Simulation summary

Ag3Mg4Rh in P4/mmm; DFT-r2SCAN; bulk elastic modulus: 81 GPa
Sc3SiN2 in P63/mmc, (10-10) surface; DFT-r2SCAN; work function: 2.9 eV
Ca2Ir3O8 in C2/m; DFT-r2SCAN; maximum local moment m_max: 0.41 μ_B; μ_0M_s: 0.00 T; FM stabilisation energy against the most favourable competing order: -30 meV per magnetic atom
SSeZr in P3m1; DFT-HSE06; calculated lowest direct bandgap: 2.05 eV
O5TaW in C2/c; r2SCAN+U; net spin moment: 0.0 μB per atom
Cu4GeP8 in I41/a; DFT-HSE06; calculated band gap: 1.9 eV
Ba3CoNb2O9 in P-3m1; r2SCAN+U; shear modulus: 77 GPa; Young's modulus (Y): 198 GPa
Cu2GeS2Te in Imm2; r2SCAN+rVV10; net spin moment: 0.0 μB per atom
ordered In0.9375Al0.0625Sb in Cm; r2SCANh; volume per atom: 34 Å³/atom
Ir3Th(1 1 1) surface in Pm-3m; the study of adsorption in the RPA (on RPBE's orbitals and structures); energy of on-top CO relative to the most favourable alternative site in the random-phase approximation: -0.13 eV
Cu15AuSi8Se16S8 in P1; r2SCANh; calculated band gap: 1.8 eV
cubic Ag3O4P; r2SCAN+rVV10; net spin moment: 0.0 μB per atom
Au4La2Pd3 in Cmcm; DFT-r2SCAN; net spin moment: 0.0 μB per atom
ZnSnSbP in Cc; HSE06 with spin-orbit coupling where it matters, averaged at 300 K, over all directions; direction-averaged hole mass from HSE06: 0.22 m₀
CdI2-type HfSe2, neutral Hf vacancy (V_Hf), Hf-rich; r2SCAN+rVV10; formation energy E_f: 7.0 eV
MoTe in P63/m; DFT-PBEsol; bulk elastic modulus: 27 GPa